| Crystal | Symmetry | Case | Functional | Work function [eV] |
|---|---|---|---|---|
| In₃La | Pm3̄m, no. 221 | (110) facet | r2SCAN | 3.73 |
| La₅P₄Se | Immm, no. 71 | (105) facet | r²SCAN+rVV10 | 3.03 |